Calculations on Ru (P63/mmc) with r2SCAN + transition-state theory with r2SCAN vibrations (remark: this method missed its lab check on diffusion in compounds, but not in pure metals) yield an Ea of Ru net-transport diffusivity (not tracer) at 300 °C, ⊥ c of 5.28 eV, a log10 D of Ru (D in cm²/s, net transport, not tracer) at 100 °C, perpendicular to the c axis of -70.8, a log10 D of Ru (D in cm²/s, net transport, not tracer) at 300 °C, perpendicular to the c axis of -45.9, a log10 D of Ru (D in cm²/s, net transport, not tracer) at 400 °C, perpendicular to the c axis of -39.0, a pre-exponential factor of the net-transport (non-tracer) diffusion coefficient of Ru in the basal plane of 3 cm²/s and a ΔV* for Ru diffusion ⊥ c (net transport, not tracer) of 0.90 atomic volumes. With r2SCAN + transition-state theory with r2SCAN vibrations, we obtain for RuAl (Pm-3m) (stoichiometric crystal) (remark: this method missed its lab check on diffusion in compounds; uses lower magnetic states in which it wasn't relaxed; a lower path may exist) an Arrhenius activation energy of the Ru net-transport diffusion coefficient (not the tracer one) at 300 °C of 3.60 eV, a log₁₀ of the Ru diffusivity for net mass transport (not the tracer diffusivity) in cm²/s at 100 °C of -50.1, a log₁₀ of the Ru diffusivity for net mass transport (not the tracer diffusivity) in cm²/s at 300 °C of -33.1, a log₁₀ of the Ru diffusivity for net mass transport (not the tracer diffusivity) in cm²/s at 400 °C of -28.4, a frequency factor D0 for net Ru transport (not the tracer value) of 0.03 cm²/s and an activation volume describing the pressure dependence of the net-transport, non-tracer diffusivity of Ru of 1.11 atomic volumes.